Calculated properties

Na2CdSnSe3S (space group P1) | DFT-PBEsol | isotropic aggregate VP 2.869 km/s | vt (polycrystal) 1.282 km/s | Debye temperature from elastic constants 140.2 K
GeSi7C2 (space group R3m) | OFR2 | E_form 0.30 eV per atom
Pb5C4Ge (space group Cm) | SG4 | density of states N(E) averaged over approximately EF ± 0.2 eV 0.106 states/eV per atom
Cs2SrF4 (space group I4/mmm), external pressure of 2 GPa | DFT-PBEsol | lowest q = 0 optical phonon frequency ν_opt (minus sign if imaginary) 19.05 cm^-1
Sr2ZnO3 (space group Immm) | DD-r2SCANH | calculated energy band gap 4.59 eV
LuRuIn5 (space group P4/mmm), lattice fixed to that of LaRuIn5 | DFT-r2SCAN | mean nearest-neighbour (NN) spacing 2.939 angstrom | mean distance d_avg of the 12 nearest atoms from the Lu site 3.318 angstrom
Ta3NbS8 (space group R-3m) | HSE06+D3(BJ) | E_form -1.24 eV per atom
W3MoN4 (space group P-6m2) | DFT-r2SCAN | V/N 10.2 A^3/atom
MgHg2Zn2Te5 (space group I-4m2) | DFT-HSE06 (remark: without LO-TO splitting) | maximum zone-center phonon frequency (no LO-TO splitting) 280 cm^-1
AsSeCl (space group P3m1), at 1 GPa | PET-MAD-S 1.6+D3(BJ) (machine-learned potential) (remark: without LO-TO splitting) | maximum zone-center phonon frequency (no LO-TO splitting) 283 cm^-1
ZrTaRu2 (space group P4/mmm) | DFT-r2SCAN | V/N 16.5 A^3/atom
In2GaAsSb2 (space group P3m1), biaxially strained by -0.75% in the (0001) plane | SG4 | calculated energy band gap 0.00 eV
Zr2Pt2GaSb (space group I-42d), +2.4% [110] uniaxial strain, lateral dimensions fixed | PET-OMAD-S (machine-learned potential) | strain energy per atom 8.211 meV atom⁻¹ | uniaxial stress (+ tensile, − compressive) 5.273 GPa
W2TiSi2C5 (space group P3m1) | DFT-r2SCAN | V/N 11.9 A^3/atom
Mg3Al2O6 (space group R3m), lattice fixed to that of Mg3Ga2O6 | DSH | calculated energy band gap 6.93 eV
ScAlF6 (space group Fm-3m) | DFT-HSE06 | V/N 13.9 A^3/atom